Simulation summary

Calculations on a Sb atom occupying a Si lattice site (site 2 of 2) in alpha-trisilicon tetranitride (P31c, #159) (1/12 substitution) with DFT (PBE) yield a net magnetic moment of the simulation cell (spin only) of 0.999 μB and a largest on-site spin moment of 0.223 μB.

Calculations on Si substituting for N in rock-salt InN (Fm-3m) (1 in 16) with HSE06+D3(BJ)-ATM (remark: doubtful) yield a net magnetic moment of the simulation cell (spin only) of 0.250 μB and a largest on-site spin moment of 0.035 μB.

Calculations on a neutral Ga-on-P antisite (site 2 of 2) in Ga2PAs (R3m) (32-atom cell) with rSCAN yield a net magnetic moment of the simulation cell (spin only) of 0.084 μB and a largest on-site spin moment of 0.010 μB.

With DFT (PBEsol), we obtain for a neutral N interstitial in Si4N4SeO (Cm) (30-atom cell) a net magnetic moment of the simulation cell (spin only) of 1 μB.

With DFT-LDA, we obtain for a Sb atom occupying a Se lattice site (site 2 of 3) in ordered In0.75Ga0.25Se0.75S0.25 (P3m1, #156) (doped with 16.7% antimony, biaxially strained by -1.5% in the ordered crystal's own (0001) plane) (remark: doubtful) a net magnetic moment of the simulation cell (spin only) of 0.141 μB and a largest on-site spin moment of 0.047 μB.

With DFT-LDA, we obtain for a Sb atom occupying a Si lattice site in rutile-type silicon(IV) oxide (1/8 substitution) (remark: doubtful) a net magnetic moment of the simulation cell (spin only) of 0.320 μB and a largest on-site spin moment of 0.103 μB.

With DFT (PBEsol), we obtain for Ni substituting for Co in CoAgAl2 (P4/mmm) (under -3% of biaxial strain in the (001) plane (on the ordered crystal's own axes), 12.5% Ni) (remark: doubtful) a net magnetic moment of the simulation cell (spin only) of 2.794 μB.

With DFT (PBE), we obtain for the neutral Li interstitial in ordered Cd0.5Zn0.5Al2O4 (F-43m, #216) (28-atom supercell) (remark: doubtful) a net magnetic moment of the simulation cell (spin only) of 0.092 μB and a largest on-site spin moment of 0.020 μB.

Calculations on a P atom occupying an O lattice site (4-fold site) in hafnium dioxide (Pbca, #61) (1/32 substitution) with DFT (PBEsol) yield a net magnetic moment of the simulation cell (spin only) of 1 μB and a largest on-site spin moment of 0.303 μB.

Calculations on I substituting for S (next to 3 Pt) in SnPtS4 (P-3m1) (1 in 16) with DFT-LDA (remark: doubtful) yield a net magnetic moment of the simulation cell (spin only) of 0.002 μB and a largest on-site spin moment of 0.000 μB.

With DFT (PBE), we obtain for a neutral O vacancy in ZnCr2O4 (I41/amd) (28-atom cell) a net magnetic moment of the simulation cell (spin only) of 0.000 μB and a largest on-site spin moment of 2.353 μB.

Calculations on a Cd atom occupying a Na lattice site (site 1 of 2) in ordered K0.2Na0.8Cl (C2/m, #12) (1/12 substitution) with r2SCAN meta-GGA yield a net magnetic moment of the simulation cell (spin only) of 1 μB and a largest on-site spin moment of 0.369 μB.

With DFT-LDA, we obtain for a neutral Cd vacancy in stannite Cu2CdSnS4 (I-42m) (32-atom cell) (remark: doubtful) a net magnetic moment of the simulation cell (spin only) of 0.006 μB.

With WC, we obtain for a neutral Si-on-N antisite (site 8 of 8) in ordered Ge1.5Si1.5N4 (Pm, #6) (28-atom supercell) (remark: doubtful) a net magnetic moment of the simulation cell (spin only) of 0.500 μB and a largest on-site spin moment of 0.070 μB.

Calculations on a P atom occupying an O lattice site (site 1 of 3) in KLaTi2O6 (Amm2, #38) (doped with 8.33% phosphorus) with r2SCAN meta-GGA yield a net magnetic moment of the simulation cell (spin only) of 1 μB and a largest on-site spin moment of 0.428 μB.

With DFT-LDA, we obtain for a N atom occupying an O lattice site (4-fold site) in m-zirconium oxide (doped with 6.25% nitrogen) a net magnetic moment of the simulation cell (spin only) of 1 μB and a largest on-site spin moment of 0.661 μB.

Calculations on a Fe atom occupying an Ir lattice site in B2 IrGa (1/16 substitution) with DFT (PBEsol) (remark: doubtful) yield a net magnetic moment of the simulation cell (spin only) of 0.323 μB and a largest on-site spin moment of 0.564 μB.

With DFT (PBEsol), we obtain for N substituting for O in spinel CdGa2O4 (Fd-3m) (3.12% N) a net magnetic moment of the simulation cell (spin only) of 0.999 μB and a largest on-site spin moment of 0.373 μB.

Calculations on a neutral missing Na atom (4-fold site) in Na3BN2 (P21/c, #14) (24-atom supercell) with r2SCAN meta-GGA yield a net magnetic moment of the simulation cell (spin only) of 1 μB and a largest on-site spin moment of 0.151 μB.

Calculations on a vanadium atom occupying a Ti lattice site (site 2 of 2) in ordered Zr0.25Ti0.75O2 (C222, #21) (1/9 substitution) with DFT (PBE) yield a net magnetic moment of the simulation cell (spin only) of 1 μB and a largest on-site spin moment of 0.708 μB.

With rSCAN, we obtain for a neutral missing Na atom in NaLiO (P63/mmc, #194) (24-atom supercell) a net magnetic moment of the simulation cell (spin only) of 1 μB and a largest on-site spin moment of 0.176 μB.

Calculations on Cl substituting for Se (next to 3 Mo) in WMoSe4 (P-6m2) (6.25% Cl) with PBE+D3(BJ) (remark: doubtful) yield a net magnetic moment of the simulation cell (spin only) of 0.118 μB and a largest on-site spin moment of 0.035 μB.

Calculations on a neutral O vacancy in MgCr2O4 (I41/amd) (28-atom cell) with r2SCAN meta-GGA yield a net magnetic moment of the simulation cell (spin only) of 0.000 μB and a largest on-site spin moment of 3.034 μB.

Calculations on a Zn atom occupying an In lattice site in ordered In0.5Ga0.5YN2 (P-42m, #111) (1/4 substitution) with DFT (PBE) (remark: doubtful: the moment doesn't fit the electron count, so bands are partly filled on this k-mesh) yield a net magnetic moment of the simulation cell (spin only) of 0.693 μB and a largest on-site spin moment of 0.064 μB.

With PBE+D3(BJ), we obtain for a neutral missing I atom in CsCl-type caesium iodide (Pm-3m, #221) (32-atom supercell) (remark: doubtful) a net magnetic moment of the simulation cell (spin only) of 0.022 μB and a largest on-site spin moment of 0.002 μB.

With B3LYP, we obtain for a neutral missing Cl atom in CsRbPdCl6 (F-43m, #216) (36-atom supercell) (remark: doubtful) a net magnetic moment of the simulation cell (spin only) of 1 μB.

With WC, we obtain for a Cd atom occupying an Al lattice site in zinc-blende aluminium arsenide (1/27 substitution) (remark: doubtful) a net magnetic moment of the simulation cell (spin only) of 0.004 μB and a largest on-site spin moment of 0.000 μB.

With r2SCAN meta-GGA, we obtain for a Cd atom occupying an Al lattice site (site 1 of 2) in ordered Sc0.2In0.4Al0.4N (R3m, #160) (doped with 16.7% cadmium) (remark: doubtful: the moment doesn't fit the electron count, so bands are partly filled on this k-mesh) a net magnetic moment of the simulation cell (spin only) of 0.718 μB and a largest on-site spin moment of 0.111 μB.

With DFT-LDA, we obtain for a Sn atom occupying an Al lattice site (site 5 of 8) in ordered AlSe0.625S0.375 (P3m1, #156) (1/24 substitution) (remark: doubtful) a net magnetic moment of the simulation cell (spin only) of 0.356 μB and a largest on-site spin moment of 0.066 μB.

Calculations on a neutral Te-on-Hg antisite in ordered Cd0.5Hg0.5Se0.5Te0.5 (Pmm2, #25) (32-atom supercell) with DFT (PBEsol) yield a net magnetic moment of the simulation cell (spin only) of 1.92 μB and a largest on-site spin moment of 0.427 μB.

Calculations on a neutral missing Se atom (next to 3 Ti) in TiSnS2Se2 (P3m1, #156) (24-atom supercell) with r2SCAN+D3(BJ) (remark: doubtful) yield a net magnetic moment of the simulation cell (spin only) of 1.996 μB and a largest on-site spin moment of 0.590 μB.

With DFT-LDA, we obtain for an In atom occupying a Ge lattice site (site 1 of 3) in ordered Ge0.25Si0.75 (Pm, #6) (1/6 substitution) (remark: doubtful) a net magnetic moment of the simulation cell (spin only) of 0.002 μB and a largest on-site spin moment of 0.000 μB.